DFT results

compound  symmetry  functional  remark  result
Ca4Cd4Si3Ge  I4mm, no. 107  hybrid DFT (HSE06)  doubtful  DOS within ~0.4 eV of E_F 0.144 states/eV per atom
Hf3InN4 (hafnium indium nitride)  Pm-3m, no. 221  DFT (r2SCAN)  -  DOS within ~0.4 eV of E_F 0.259 states/eV per atom; highest Γ-point phonon frequency of the simulation cell 472.5 cm-1; mixing energy relative to HfN and InN in the Fm-3m structure 132.4 meV atom⁻¹
HfVGe (hafnium vanadium germanide)  P4/nmm, no. 129  MS2  -  DOS within ~0.4 eV of E_F 0.456 states/eV per atom
Y6Ru4AgAu intermetallic  I4/mmm, no. 139  DFT-LDA  -  DOS within ~0.4 eV of E_F 0.547 states/eV per atom